{"compound": "CaFe2Al3", "space_group": "P4/mmm", "method": "HSE06 hybrid DFT", "net magnetic moment μ [μ_B/atom]": 0.85}
{"compound": "KRbNaInF6", "space_group": "F-43m", "method": "r2SCAN meta-GGA", "remark": "doubtful", "mh* (harmonic average over directions) [m0]": 3.228}
{"compound": "CuTlO2", "space_group": "R-3m", "method": "BEEF-vdW", "min. optical phonon freq. at Γ (imag. as negative) [cm-1]": 99.74}
{"compound": "Zr3In", "space_group": "Pm-3n", "method": "HSE06 hybrid DFT", "DOS near EF (about ±0.2 eV) [states/eV per atom]": 0.918}
{"compound": "V5Si", "space_group": "Cmmm", "method": "optB86b-vdW", "DOS near EF (about ±0.2 eV) [states/eV per atom]": 0.999}
{"compound": "HfGaAl2", "space_group": "P4/mmm", "method": "r2SCAN meta-GGA", "enthalpy of formation [eV per atom]": -0.39}
{"compound": "Cd3GeN", "space_group": "Pm-3m", "method": "GGA-PBEsol", "min. optical phonon freq. at Γ (imag. as negative) [cm-1]": -33.97}
{"compound": "ZnGeO3 (zinc metagermanate)", "space_group": "P-1", "system": "at the lattice parameters of ZnTiO3", "method": "r²SCAN+D3(BJ)", "computed E_gap [eV]": 2.61}
{"compound": "Sn2NbS3Se3", "space_group": "P3m1", "system": "2 GPa", "method": "DFT-LDA", "DOS near EF (about ±0.2 eV) [states/eV per atom]": 0.288}
{"compound": "ordered In0.25Al0.75Sb", "space_group": "P-43m", "system": "1 GPa", "method": "evGW0@r²SCAN", "computed Eg^dir [eV]": 1.541}
{"compound": "Cs2MgI2Cl2", "space_group": "I4/mmm", "method": "DFT-LDA", "average volume per atom [Å³ per atom]": 33.6}
{"compound": "Sc4In3N7", "space_group": "R3m", "system": "under uniaxial strain of -4.5% in the [0001] direction, other dimensions fixed", "method": "GGA-PBEsol", "min. optical phonon freq. at Γ (imag. as negative) [cm-1]": 76.25, "mean clamped-ion dielectric constant": 9.655, "static refractive index n(0) averaged over directions": 3.107}